According to optB86b-vdW, HfRuFeAl intermetallic [F4̄3m] (remark: without LO-TO splitting) has a highest zone-center phonon of 302 cm-1.
At the r2SCAN level, Ti₂Al intermetallic [P6̄2m] shows a lattice constant a of 5.046 Å, a lattice constant c of 4.538 Å, a density of 4.073 g/cm³ and a mean distance to the nearest neighbour of 2.781 Å.
According to HSE06, ordered BeHg₀.₅Zn₀.₅Se₂ [Cm] has a theoretical band gap of 2.06 eV.
At the PBEsol level, BaZn₂O₃ (barium zinc oxide) [Immm] shows a formation energy of -1.86 eV/atom.
At the PET-OMAD-S (machine-learned potential) level, B₂NP [P3m1] ((101̄0) plane strained biaxially by +3%, remaining dimensions unchanged) shows a lowest optical phonon at the zone centre (negative if imaginary) of 265.0 cm⁻¹.
At the vdW-DF3-opt1 level, BaMg₄Ga₂Al intermetallic [P4/mmm] shows a formation energy of -0.22 eV/atom.
At the PET-OMat-S (machine-learned potential) level, ordered Cs₀.₇₅K₀.₂₅H [Cmmm] shows a formation energy of -0.18 eV/atom.
According to r2SCAN, HfAuGa [P-6m2] (remark: doubtful: the cell's symmetry or starting geometry may have kept it from a lower structure) has a volume of 17.8 Å³/atom.
According to PBEsol, NbAl intermetallic [P6₃/mmc] has a bulk modulus of 148 GPa.
At the LDA level, PbCd2Hg2Se5 [I-4m2] shows a volume of 29.6 Å³/atom.
According to r2SCAN, AgMg₂Ga intermetallic [R3m] (remark: doubtful) has a density of states within about 0.2 eV of the Fermi level of 0.312 states/eV per atom.
According to PBEsol, Ti₂CO [R3m] has an elastic constant C13 of 113.8 GPa, an elastic constant C33 of 533.9 GPa, an elastic constant C44 of 115.1 GPa, a Drude plasma energy (mean over directions) of 2.258 eV, a Drude plasma energy (in the basal plane) of 2.451 eV and a Drude plasma energy (along c) of 1.812 eV.
At the PET-OMat-S (machine-learned potential) level, CaPdGa₂Si (calcium palladium gallium silicide) [I4mm] shows an elastic constant C44 of 34.84 GPa, a Poisson's ratio (Hill average) of 0.323, a longitudinal speed of sound in a polycrystal of 4.548 km/s, a transverse speed of sound in a polycrystal of 2.325 km/s and an elastic Debye temperature of 290.0 K.
According to r2SCAN, Be2Cd2STe3 [Pmm2] (on the lattice of Be2Hg2STe3) has a mean distance to the nearest neighbour of 2.520 Å and a mean distance from the Cd site to its 4 nearest neighbours of 2.734 Å.
According to r2SCAN, ordered Ta₀.₅Nb₀.₅GeSi [C2/m] has a volume of 15.4 Å³/atom.
According to r2SCAN, BaSc2S2Se2 [Cccm] has a volume of 30.4 Å³/atom.